Computed values

r2SCAN gives an O atom (bonded to 1 In, 1 Ga and 1 Zn; 3.51 Å from the defect) at interstitial H (charge -1; as H on metal; nearest metals Ga at 1.7 Å, Zn at 1.8 Å, Ga at 2.7 Å, Ga at 3.1 Å and In at 3.2 Å) in amorphous In-Ga-Zn oxide (In:Ga:Zn = 2:3:1) (remark: not checked against measurements; a learned potential made the glass; usually not the lowest form at this charge; without the cell's charged background, about 0.2 eV higher per unit of positive charge; with the core hole its sign may differ) a ΔEB(O 1s, initial state) with respect to the pristine-film O average of -0.21 eV and a ΔEB(O 1s, initial state) with respect to the same site in the defect-free cell of -0.05 eV.

r2SCAN gives an O atom (bonded to 3 Zn; 2.53 Å from the defect) at an O vacancy holding one H (charge -1; as H on metal; the missing O was bonded to 3 Zn; nearest metals Zn at 1.7 Å, Zn at 1.7 Å, Zn at 2.8 Å, Zn at 3.1 Å and In at 3.1 Å) in amorphous In-Zn-O with In:Zn = 1:2 (remark: not checked against measurements; a learned potential made the glass; it may ionize in a larger cell; metals trap two of the electrons, and in HSE06 such forms are almost never as stable as charge +1; includes a lasting rearrangement of the glass; without the cell's charged background, about 0.2 eV higher per unit of positive charge; with the core hole its sign may differ) a ΔEB(O 1s, initial state) with respect to the pristine-film O average of -0.67 eV and a ΔEB(O 1s, initial state) with respect to the same site in the defect-free cell of -0.28 eV.

r2SCAN gives an O atom (neighbours Ga at 1.93 Å (which has 6 O), Ga at 2.02 Å (5 O), In at 2.22 Å (6 O), In at 2.23 Å (6 O); 3.0 Å from the defect) at an O vacancy (charge +2; the missing O was bonded to 2 In and 1 Ga; nearest metals Ga at 2.0 Å, In at 2.2 Å, In at 2.6 Å, In at 3.0 Å and Ga at 3.4 Å) in amorphous In-Ga-O with In:Ga = 2:1 (remark: not checked against measurements; a learned potential made the glass; without the cell's charged background, about 0.2 eV higher per unit of positive charge; with the core hole its sign may differ) a ΔEB(O 1s, initial state) with respect to the pristine-film O average of -0.08 eV and a ΔEB(O 1s, initial state) with respect to the same site in the defect-free cell of -0.36 eV.

r2SCAN gives an O atom (neighbours Zn at 1.95 Å (which has 4 O), In at 2.09 Å (5 O), In at 2.16 Å (6 O), In at 2.32 Å (6 O)) in amorphous In-Zn-O with In:Zn = 1:3 (defect-free, quenched sample 7) (remark: not checked against measurements; a learned potential made the glass) a ΔEB(O 1s, initial state) with respect to the pristine-film O average of 0.22 eV.